Simulation summary

Crystal  Case  Theory  C 2p contribution to the hole orbital after ionisation without geometry relaxation [%]  Sc 3d contribution to the hole orbital after ionisation without geometry relaxation [%]  H 1s contribution to the hole orbital after ionisation without geometry relaxation [%]  Fraction of the vertically ionized orbital outside the occupied free-atom shells [%]  RMS radius of the orbital vacated by vertical ionization [Å]
gaseous Sc(tBu)Cl2  name: (tert-butyl)dichloroscandium  ωB97M-V//ωB97X-D3(BJ)  57  15  15  7  1.7